Calculated properties

compound	symmetry	functional	remark	result
NaLi3MnN3	R-3, No. 148	HSE06	-	calculated single-spin-channel band gap 3.71 eV
VMn5Al4	P4/mmm	r2SCAN	metallic, and in good metals electrons carry most of the heat	Pugh ratio (K/G) 1.43; longitudinal sound velocity vL 5.85 km/s; shear sound velocity 3.52 km/s; vm 3.89 km/s; Debye temperature (ΘD) 481 K; minimum lattice thermal conductivity κ_min 1.2 W/m·K
KCuVCl6	C2, No. 5	r2SCAN+U+rVV10	-	effective hole mass 7° away from the [10−1] direction 3.6 m₀; effective hole mass 6° away from the [101] direction 14 m₀
Mg2GaAl2	Cmmm, No. 65	r2SCAN	-	n(Ga 4s) per atom summed over filled states 1.4; normalized first moment of the occupied Ga 4s projected density of states about EF -5.86 eV; n(Ga 4p) per atom summed over filled states 2.7; normalized first moment of the occupied Ga 4p projected density of states about EF -3.16 eV; n(Al 3p) per atom summed over filled states 2.6; normalized first moment of the occupied Al 3p projected density of states about EF -3.60 eV
Sr8CaP6	R-3	r2SCAN+rVV10	-	energy above the convex hull 37 meV per atom; crystal binding energy relative to isolated atoms 3.85 eV/atom; mass per unit volume 3.45 g/cm3
VSe2	C2/m, No. 12	r2SCAN+rVV10	-	reflectance at 450 nm 31 %; reflectance at 550 nm 42 %; reflectance at 633 nm 44 %; reflectance at 650 nm 44 %
Cr4OF11	P1, No. 1	r2SCAN+U	-	paramagnetic Curie–Weiss temperature 546 K
Ba2ZrSe4	P21/m, No. 11	r2SCAN+rVV10	-	nearest-neighbour Zr–Se distance 2.51 Å; nearest-neighbour Ba–Se distance 3.25 Å